Computed values

compound, symmetry, case, theory, remark, result
Hg4BeSe2Te3, Imm2, -, PET-OMat-S (machine-learned potential), -, softest optical mode frequency at q = 0 (negative if unstable) 16.27 cm-1
V3Al, P4/mmm, "-2.4% biaxial strain in the (100) plane, other dimensions held", DFT-PBEsol, -, softest optical mode frequency at q = 0 (negative if unstable) 192.2 cm-1
tetragonal HfIn2Al, I-4m2, -, DFT-HSE06, -, softest optical mode frequency at q = 0 (negative if unstable) 71.39 cm-1
tetragonal Sc3Ag2Zn, P4/mmm, using the Sc3Cu2Zn cell parameters, DFT-PBEsol, -, softest optical mode frequency at q = 0 (negative if unstable) 94.12 cm-1
orthorhombic Pb2Sb2O7, Imma, -, DFT-r2SCAN, -, softest optical mode frequency at q = 0 (negative if unstable) -39.70 cm-1
cubic TaRuRhGa, F-43m, using the ZrRuRhGa cell parameters, DFT (LDA), -, softest optical mode frequency at q = 0 (negative if unstable) 137.1 cm-1
trigonal Li2BaSrSb2, P-3m1, -, AM05, -, softest optical mode frequency at q = 0 (negative if unstable) 63.83 cm-1
tetragonal LaBiO2Te, I4mm, using the LaYO2Te cell parameters, PET-OMat-S (machine-learned potential), -, softest optical mode frequency at q = 0 (negative if unstable) 50.19 cm-1
HgZn3Se2Te2, P3m1, +3% uniaxial strain along [11-20], DFT-r2SCAN, -, softest optical mode frequency at q = 0 (negative if unstable) 21.28 cm-1
tetragonal Ta2Ti2GeSi, P4mm, strained +1.5% in shear between [110] and [001], DFT-PBEsol, -, softest optical mode frequency at q = 0 (negative if unstable) 83.11 cm-1
tetragonal BaPdSiGe2, I4mm, under biaxial strain of +2% in the (100) plane, MACE-MPA-0 (machine-learned potential), -, softest optical mode frequency at q = 0 (negative if unstable) 85.28 cm-1
Li2TlSbO4, I-42m, -, DFT-PBEsol, -, softest optical mode frequency at q = 0 (negative if unstable) 78.82 cm-1; average electronic part of the relative permittivity 4.966; direction-averaged n(0) 2.229; extraordinary minus ordinary refractive index -0.058
rhombohedral MnCuF6, R-3, -, DFT-PBEsol, not the ground state, softest optical mode frequency at q = 0 (negative if unstable) 112.6 cm-1
In2Ga5AlP8, P3m1, -, DFT-r2SCAN, -, "softest optical mode frequency at q = 0 (negative if unstable) 35.46 cm-1; Tr(κL)/3 at 300 K 32.21 W m⁻¹ K⁻¹; lattice thermal conductivity κ⊥ (normal to c) at 300 K 38.21 W m⁻¹ K⁻¹; c-axis lattice thermal conductivity at 300 K 20.22 W m⁻¹ K⁻¹; isotopically pure lattice thermal conductivity κ_pure at 300 K, averaged over x, y and z 33.16 W m⁻¹ K⁻¹"
rhombohedral PtNi3, R-3m, strained +3% in shear between [1-100] and [0001], PET-OMat-S (machine-learned potential), -, softest optical mode frequency at q = 0 (negative if unstable) 67.26 cm-1
rhombohedral CuGePS, R3m, -, DFT-r2SCAN, -, softest optical mode frequency at q = 0 (negative if unstable) 76.46 cm-1
hexagonal Ti5In, P-62m, under biaxial strain of -0.5% in the (0001) plane, DFT-r2SCAN, -, softest optical mode frequency at q = 0 (negative if unstable) 124.8 cm-1
Hg2SeS, C2/m, on the lattice of Pb2SeS, DFT-r2SCAN, -, softest optical mode frequency at q = 0 (negative if unstable) -82.42 cm-1
monoclinic SnBrI3, P2_1, P = 4 GPa, HSE06+D3(BJ), doubtful, softest optical mode frequency at q = 0 (negative if unstable) 20.68 cm-1
MgIr2Ga, P4/mmm, -0.75% biaxial strain in the (100) plane, DFT-PBEsol, -, softest optical mode frequency at q = 0 (negative if unstable) 84.25 cm-1
hexagonal VFeBi, P6_3/mmc, -, DFT-PBEsol, -, softest optical mode frequency at q = 0 (negative if unstable) 39.83 cm-1
monoclinic MgZn2Ge3As6, C2, using the Zn2CdGe3As6 cell parameters, SevenNet-0 (machine-learned potential), -, softest optical mode frequency at q = 0 (negative if unstable) 57.15 cm-1
LaCo2SiGe, I4mm, -, DFT-r2SCAN, -, softest optical mode frequency at q = 0 (negative if unstable) 141.9 cm-1
ε-Ag3Sn, Pmmn, +1% biaxial strain in the (001) plane, DFT-r2SCAN, -, softest optical mode frequency at q = 0 (negative if unstable) 62.43 cm-1